First-principles data

Crystal & Symmetry & Case & Method & Result \\
\hline
CrFeAs$_{4}$ & P2/m & - & DFT-r2SCAN & largest site-resolved magnetic moment 2.51 μ_B; magnetization 0.00 T; abs(P(E$_{F}$)) 0.0 %; lowest energy among non-FM spin configurations, referenced to FM -67 meV per magnetic atom \\
NaRhH3 & Pm-3m & - & DFT-r2SCAN & intrinsic resistivity at 300 K 1 μΩ·cm \\
Sc$_{3}$B$_{2}$N$_{3}$ & Cmmm & - & DFT-r2SCAN & calculated density 4.04 g cm⁻³; formation energy ΔE$_{cp}$ relative to the most competing phases 67 meV atom⁻¹; E$_{coh}$ per atom 6.51 eV per atom; density of states at the Fermi energy 0.13 per eV per atom \\
KNaTiO$_{3}$ & Cmcm & gap: G0W0 & the Bethe-Salpeter equation (on r²SCAN's bands) & lowest singlet exciton binding energy from the Bethe–Salpeter equation 1.832 eV; splitting between the lowest singlet and the lowest bright exciton 0.000 meV; E(first non-dark singlet) − E(S$_{1}$) 0.000 meV; total oscillator strength density of the lowest-lying bright exciton 0.33 per nm³; first bright exciton's oscillator strength in its most strongly absorbed polarisation 1.0 per nm³; energy of the lowest singlet exciton relative to the lowest triplet 77.5 meV \\